compound  system  method  electron affinity [eV]
2H-SiC  (10-10)-oriented surface, 13.3 Å film, hydrogen-capped  GGA-PBEsol  2.48